First-principles data

Crystal & Symmetry & System & Theory & Remark & Result \\
\hline
gaseous CuEt & - & name: ethylcopper & binary-encounter-Bethe (BEB) theory on G0W0 levels//ωB97X-D3(BJ) & not checked against measurements & electron-impact ionization rate coefficient (Maxwellian electrons, kT = 2 eV) 4.2e-16 m³/s; electron-impact ionization rate coefficient (Maxwellian electrons, kT = 3 eV) 2.8e-15 m³/s; electron-impact ionization rate coefficient (Maxwellian electrons, kT = 5 eV) 1.6e-14 m³/s; electron-impact ionization rate coefficient (Maxwellian electrons, kT = 10 eV) 7.5e-14 m³/s \\
bare InP (110) substrate & - & Hf atom (bonded to 3 N and 5 C) of intact adsorbed HfCp(NMe2)3, 0.68 nm⁻² coverage & HSE06 ΔSCF on r²SCAN+rVV10 geometries & its lab check passed, but had no case like this; its calibration, in a metal, may not carry over; less sure for a transition metal in a compound & core-level Hf 4f7/2 binding energy (from the vacuum level of the adsorbate-free surface, calibrated to one measured line) 21.03 eV \\
pristine Cu(110) & - & ordered monolayer of the phosphonic acid C10H6F17O3P (R-PO(OH)2 → RPO3H* + ½ H2, R = 1H,1H,2H,2H-perfluorodecyl), 3.19 molecules/nm², 2 per cell & rev-vdW-DF2 & this kind of calculation missed its lab check; such changes were mostly too negative; a thicker slab binds a little more weakly & change in work function on coating 0.22 eV \\
Ru(0001) slab with an ordered (2×2) overlayer of O adatoms in threefold hcp positions (¼ monolayer) & - & surface Ru atom (bonded to 9 Ru, and to F of the adsorbate; 1.2 Å below the adsorbate-free surface's top heavy atom) beside intact adsorbed CF2, 0.99 nm⁻² coverage & r²SCAN+rVV10 & at best metastable, as a reacted form is lower & shortest bond length Ru-Ru 2.55 Å; longest bond length Ru-Ru 2.72 Å; bond length Ru-F (to the adsorbate) 2.40 Å \\
the aqueous cleavage of the Mo-N bond of MoO2(OH)-NHMoO2OH (a cluster model of the oxidised surface of a nitride of Mo) by acid hydrolysis with H3O⁺ & - & 3 further explicit waters, etchant at 1 mol/L, hydrolysis & ωB97M-V/C-PCM//B3LYP-D4 & this method missed its lab check; includes the metal's uptake of water; the metal may hold too few waters; forms with a further bridge, which can be much lower, were left out & Gibbs energy of the reactant complex relative to the separated reactants (25 °C) -38.6 kJ/mol; Gibbs energy of the transition state relative to the separated reactants (Mo-N breaks, 25 °C) -1.3 kJ/mol; Gibbs energy of the product complex relative to the separated reactants (25 °C) -53.5 kJ/mol \\
ScN & Fm-3m & in tension along [100], other stresses relaxed & DFT (r2SCAN) & past the first instability in r2SCAN & distance between the Sc-N neighbours that the load stretches most (at 20% tensile strain) 2.698 Å; distance between the Sc-N neighbours that the load stretches most (at 22.5% tensile strain) 2.755 Å; distance between the Sc-N neighbours that the load stretches most (at 25% tensile strain) 2.811 Å \\
amorphous In-Zn-O with In:Zn = 1:5 & - & Zn atom (bonded to 5 O; to 4 O without the defect; 2.96 Å from the defect) at an O vacancy with one H 4.0 Å away (charge -1; as H on metal; the missing O was bonded to 4 Zn; the metals nearest to the vacant site are In at 1.9 Å, Zn at 2.0 Å, Zn at 2.0 Å, Zn at 2.0 Å and In at 3.2 Å) & DFT (r2SCAN) & such values missed their lab check; a learned potential made the glass; it may ionize in a larger cell; metals trap two of the electrons, and in HSE06 such forms are almost never as stable as charge +1 & quadrupole coupling C_Q of ⁶⁷Zn -15.7 MHz; field-gradient asymmetry η 0.88 \\
Al(CH₃)Cl* → Al(CH₃)* + Cl* step on the (101) face of Al/Cu-terminated θ-CuAl₂ & - & - & harmonic transition-state theory on rev-vdW-DF2 & this method missed its lab check on barriers & log10 of the forward rate constant in s⁻¹ (200 °C) 9.1; log10 of the forward rate constant in s⁻¹ (300 °C) 9.6; log10 of the forward rate constant in s⁻¹ (400 °C) 9.9; log10 of the backward rate constant in s⁻¹ (300 °C, per site at unit coverages) 9.4 \\
unsaturated Ga bond with As_2O back-bonds near the interface of Al₂O₃ on cation-terminated In₀.₅Ga₀.₅As(001) & - & 0.5 Å into the In0.5Ga0.5As from interface 2, the lower cation-terminated (001) face of In0.5Ga0.5As against Al2O3, total charge -1, reaction: Ga-H → H in one of that atom's back bonds & HISS & one path at one site in one model; the bonds that change differ from those named; not checked against measurements & forward barrier 1.52 eV; reverse barrier 0.48 eV; reaction energy (final less initial state) 1.03 eV \\
interstitial W in amorphous W₆₄B₂₀N₁₆ & - & largest interstitial voids as initial sites, relaxed, arithmetic mean over sites & DFT (r2SCAN) & not checked against measurements; a learned potential made the glass & solution energy (against bulk W) 0.75 eV \\
niobium diboride & P6/mmm & Bi incorporated on the B sublattice (Bi_B) & RPBE on r²SCAN geometries & not checked against measurements & solution energy (against bulk Bi and bulk B) 11.91 eV \\
carborundum & P6₃mc & wurtzite phase, under uniaxial tensile stress in the [101̄0] direction & DFT (r2SCAN) & - & transverse strain (along [-12-10], at 15% tensile strain) -1.3 %; transverse strain (along [-12-10], at 17.5% tensile strain) -1.3 %; transverse strain (along [-12-10], at 20% tensile strain) -1.2 % \\